First-principles data

compound	system	theory	remark	Zr 3d5/2 CLS relative to the substrate component [eV]
clean m-ZrO₂(1̄11)	surface Zr atom (bonded to 6 O, and to N of the adsorbate; 1.3 Å below the adsorbate-free surface's top heavy atom) beside intact adsorbed SiH2(NEt2)2, at a coverage of 0.75/nm²	PBEsol ΔSCF on r²SCAN+rVV10 geometries	its lab check passed, but had no case like this; less sure for a transition metal in a compound	0.12